amorphous InGaZnO4 cooled from the melt at 270 K/ps, O atom (bonded to 3 In and 1 Ga at 2.11 to 2.17 Å), defect-free, quenched sample 4
functional: r²SCAN
remark: such values missed their lab check; a learned potential made the glass
oxygen-17 quadrupolar coupling C_Q: -1.41 MHz
asymmetry parameter of the nuclear quadrupole interaction: 0.46